Mn3Se4 in P6_3/m, antiferromagnetic order between adjacent (0001) planes by DFT-PBEsol => net magnetization 0.0 μB/atom
Ni3PtFe3Mn in Cm, +2.4% shear, axes [010] and [001] by hybrid DFT (HSE06) (remark: not the ground state) => net magnetization 2.0 μB/atom
wolframite-type MoMnO4, ε_biax = -0.75% in the (001) plane by LC-ωPBE => net magnetization 0.8 μB/atom
WVNbTaTe8 in Cm, ε_biax = +3% in the (100) plane by DFT (r2SCAN) (remark: doubtful) => net magnetization 0.2 μB/atom